Simulation summary

At the ωB97X-D3(BJ) level, gaseous InCl(PH3)⁻ (doublet, anion of: chloro(phosphine)indium) shows a distance between In and Cl of 2.627 Å, a distance between In and P of 3.210 Å and a chlorine–indium–phosphorus angle of 66 degrees.

According to LAK on r2SCAN geometries, an In atom (bonded to 5 O at 2.07 to 2.25 Å) in amorphous indium gallium zinc oxide with an atomic ratio of In:Ga:Zn = 2:2:1 (melt-quench model no. 1, without defects) (remark: such values missed their lab check, which had only other elements; a learned potential made the glass) has a ¹¹⁵In nuclear quadrupole coupling constant (C_Q) of 307 MHz.